First-principles data

We ran PBE on the Zn4SSeTe2(0 1 0) surface (Cm, monoclinic) (8.3 Å film) and found that its mean distance to the nearest neighbour is 2.426 Å, its distance between the film's outermost nuclei is 6.965 Å and its shortest distance between two atoms is 2.292 Å.
We ran PBEsol on the NaInSe$_{2}$ (11-20) surface (R-3m) (4.0 Å film) and found that its mean distance to the nearest neighbour is 2.668 Å, its distance between the film's outermost nuclei is 2.493 Å and its shortest distance between two atoms is 2.596 Å.
We ran PBEsol on the (001) surface of Au (Fm-3m) (4.1 Å film) and found that its mean distance to the nearest neighbour is 2.843 Å, its distance between the film's outermost nuclei is 1.981 Å and its shortest distance between two atoms is 2.843 Å.
When the (010) surface of TaWMo3 (Cm) (6.7 Å film) is calculated with PBEsol, the mean distance to the nearest neighbour is 2.666 Å, the distance between the film's outermost nuclei is 4.450 Å and the shortest distance between two atoms is 2.640 Å.